Calculated properties

HCOOH/(2×1)-O/Mo(110) with half a monolayer of threefold-site O (molecular adsorbate, areal density 0.89 nm⁻²) was studied in rev-vdW-DF2 (remark: not checked against measurements; at best metastable, as a reacted form is lower in r2SCAN+rVV10), where its energy of adsorption, negative when adsorption is favorable equals -1.07 eV.
SiH2(NEt2)2 adsorbed on Si(100)-(2×1), with one OH and one H on each dimer, and every OH on the same side of the row (molecular adsorbate, areal density 0.42 nm⁻²) was studied in rev-vdW-DF2//r2SCAN+rVV10 (remark: not checked against measurements), where its energy of adsorption, negative when adsorption is favorable equals -0.75 eV.
dicobalt hexacarbonyl tert-butylacetylene adsorbed on amorphous Al2O3 with 7.2 OH per nm² (molecular adsorbate, areal density 0.45 nm⁻²) was studied in r2SCAN+rVV10 (remark: not checked against measurements; one small patch, and a learned potential made the glass; the surface is metastable, as it has a lower form), where its energy of adsorption, negative when adsorption is favorable equals -1.13 eV.
Within r2SCAN+rVV10, EtNH2 adsorbed on α-cristobalite SiO2(101) with 4.9 single silanols per nm² (molecular adsorbate, areal density 0.61 nm⁻²) (remark: this method missed its lab check) is found to have an energy of adsorption, negative when adsorption is favorable of -0.92 eV.
Within RPBE-D3//r2SCAN+rVV10, W(CO)6 adsorbate on chlorinated P2_1/c HfO2(-111), 2.3 terminal and 6.9 bridging Cl nm⁻² (molecular adsorbate, areal density 0.76 nm⁻²) (remark: not checked against measurements) is found to have an energy of adsorption, negative when adsorption is favorable of -0.46 eV.
SiMe3(NHSiMe3) adsorbed on a free monolayer of MoS2, with one top S in 16 missing (molecular adsorbate, areal density 0.72 nm⁻²) was studied in RPBE-D3//r2SCAN+rVV10 (remark: not checked against measurements), where its energy of adsorption, negative when adsorption is favorable equals -0.74 eV.
Within RPA+rSE@PBEsol//r2SCAN+rVV10, SiCl4 adsorbed on chlorinated rutile TiO2(110), with 2.6 terminal Cl and 2.6 bridging Cl per nm² (coverage 0.87 per nm², intact) (remark: not checked against measurements; depends on the slab's thickness) is found to have an energy of adsorption, negative when adsorption is favorable of -0.58 eV.
Within RPBE//rev-vdW-DF2, chd adsorbed on Ru(0001) precovered with 2.9 tmm per nm² (1.02 nm² cell, chd: 1,3-cyclohexadiene, tmm: trimethylenemethane) (remark: the same calculation in rev-vdW-DF2 missed its lab check on clean surfaces) is found to have an Ead (negative = bound) of 0.21 eV.
pyridine adsorbed on β-Si3N4(0001) with 6.0 OH and 6.0 NH per nm² (molecular adsorbate, areal density 0.67 nm⁻²) was studied in RPA+rSE@PBEsol//r2SCAN+rVV10 (remark: not checked against measurements; the surface is metastable, as it has a lower form), where its energy of adsorption, negative when adsorption is favorable equals -0.72 eV.
Within rev-vdW-DF2, MeSH adsorbed on bare Cu(111) (molecular adsorbate, areal density 1.14 nm⁻²) (remark: the same calculation in r2SCAN+rVV10 missed its lab check) is found to have an energy of adsorption, negative when adsorption is favorable of -0.71 eV.
HBr adsorbed on 4H-SiC(0001), with one OH on each top Si atom (coverage 1.02 per nm², intact) was studied in rev-vdW-DF2//r2SCAN+rVV10 (remark: not checked against measurements; an idealized termination), where its energy of adsorption, negative when adsorption is favorable equals -0.27 eV.